Calculated properties

We ran DFT-r2SCAN on monoclinic CaNiF₅ [C2/c, monoclinic] and found that its atomic volume is 14 Å³/atom.
When tetragonal YPt₇Sb₂ [I4/mmm, tetragonal] is calculated with DFT-r2SCAN, the atomic volume is 19 Å³/atom.